First-principles data

[PET-MAD-S 1.6 (machine-learned potential)] Nb2Ga3Al3 in P-4m2, Ta substituting for Nb, 1 in 8: substitution energy = 0.48 eV
[GGA-PBEsol] FeSi-type PdAl: density of states within about 0.4 eV of the Fermi level = 0.284 states/eV per atom
[HSE06] Cu4C4N4SeS3 in Cm: computed band gap = 3.32 eV
[r²SCAN] wurtzite BeO in P63mc, H substituting for O, 1 in 36: lattice constant a = 2.686 Å, lattice constant c = 4.402 Å, mean distance from the doped site to its 4 nearest neighbours = 1.770 Å, change in volume per atom = 0.436 %
[LDA] Cu₁₀In₅B₅Se₁₉Br in P1 (remark: doubtful): largest spin moment on one atom = 0.100 μB
[GGA-PBEsol] SrFeRuO₆ in P312 (remark: doubtful): energy of formation = -1.63 eV/atom
[HISS] Mg₃Y₃PdCuAl in P3, neutral Oᵢ, 27-atom simulation cell: density of states within about 0.4 eV of the Fermi level = 0.524 states/eV per atom
[rVV10] As₂Se₃ in P3̄m1, ultrathin sheet, 3L: ionization energy = 5.45 eV